{"formula": "HfCl₄", "sg": "P2/c", "xc": "DFT-LDA", "remark": "doubtful: it includes the strain energy of another functional's geometry", "heat of formation [eV/atom]": -2.01, "observed": "formation enthalpy = -991 kJ/mol"}
{"formula": "TiSSe", "sg": "P3m1", "case": "sheet, thickness of 2 layers", "xc": "PBE+D3(BJ)", "average nearest-neighbor distance [Å]": 2.452, "height difference Δz between the highest and lowest atoms [Å]": 8.785, "mean spacing of neighbouring layers [Å]": 5.787}
{"formula": "IrCo₂Ni(100) slab", "sg": "P2₁/m", "case": "10.3-Å-thick slab", "xc": "GGA-PBE", "net magnetic moment μ [μB per atom]": 1.20}
{"formula": "BeO", "sg": "P42/mnm", "case": "(001) surface, 4.0 Å film", "xc": "GGA-PBEsol", "γ_surf [J/m^2]": 2.00}
{"formula": "MoB₂", "sg": "P6₃/mmc", "xc": "GGA-PBE", "electronic DOS in a window of about ±0.4 eV centered on the Fermi energy [states/eV per atom]": 0.276}
{"formula": "Bi₂InSbTe₃Se₃", "sg": "Cm", "case": "sheet, 1 layer thick", "xc": "r²SCAN+rVV10", "remark": "doubtful", "ionization potential [eV]": 5.59}
{"formula": "vacancy-ordered double perovskite Cs₂HfCl₆(111) slab", "case": "11.9-Å-thick slab", "xc": "GGA-PBE", "remark": "doubtful: it includes the strain energy of another functional's geometry", "γ_surf [J/m^2]": 0.03}
{"formula": "chalcopyrite AgAlS₂", "xc": "GGA-PBE", "calculated density [g/cm3]": 3.820, "average nearest-neighbor distance [Å]": 2.351, "unit cell dimension a [Å]": 5.740, "unit-cell edge length c [Å]": 10.50, "mean bond length at the Ag site for 4-fold coordination [Å]": 2.573, "observed": "density = 3.94 g/cm³ (chalcopyrite), a = 5.707, c = 10.28 Å (chalcopyrite, 298 K)"}
{"formula": "TiNi₂In", "sg": "Fm3̄m", "xc": "r²SCAN", "electronic DOS in a window of about ±0.4 eV centered on the Fermi energy [states/eV per atom]": 0.756}
{"formula": "monoclinic NaOH", "sg": "P2₁/m", "xc": "PBE+D3", "remark": "doubtful: it includes the strain energy of another functional's geometry", "heat of formation [eV/atom]": -1.45, "observed": "NaOH (Cmcm): formation enthalpy = -425.61 kJ/mol (298.15 K)"}
{"formula": "ordered In₀.₆Al₀.₄As", "sg": "R3m", "xc": "r²SCAN", "calculated largest eigenvalue gap in the neighborhood of the Fermi level [eV]": 0.722, "calculated energy gap between occupied and unoccupied states [eV]": 0.722}
{"formula": "Hf₃S₃Te₂Se", "sg": "P31m", "xc": "MACE-MPA-0 (machine-learned potential)", "remark": "doubtful: it includes the strain energy of another functional's geometry", "ΔH_mix relative to HfSSe (P3m1) and HfSTe (P3m1) [meV/atom]": -6.341}